formula	case	functional	remark	log10 of the rate constant of crossing the barrier in s⁻¹ (from the adsorbed state, 25 °C)	log10 of the rate constant of crossing the barrier in s⁻¹ (from the adsorbed state, 250 °C)	log10 of the rate constant of crossing the barrier in s⁻¹ (from the adsorbed state, 600 °C)
(101)-oriented α-cristobalite SiO₂ with 4.9 single surface silanol groups per square nanometer	etch step (*O)3Si(SH) + HF(g) + H2O(g) → (*O)3SiF + H2O(g) + H2S(g) (HF replacing SH, with H2O as the proton's relay), periodic slab with a lateral area of 1.63 nm²	transition-state theory on r2SCAN+rVV10	this method missed its lab check on barriers	-7.9	0.5	5.0
β-Si₃N₄(0001) with a mixed termination of 6.0 NH₂ nm⁻² and 6.0 NH nm⁻²	etch step (*N)2(*NH)Si(SH) + HF(g) + H2O(g) → (*N)2(*NH)SiF + H2O(g) + H2S(g) (HF replacing SH, with H2O as the proton's relay), periodic slab with a lateral area of 1.50 nm²	transition-state theory on rev-vdW-DF2//r2SCAN+rVV10	r2SCAN+rVV10 missed its lab check on barriers; a barrierless path may exist; a higher saddle may lie on the way	-18.8	-5.1	2.3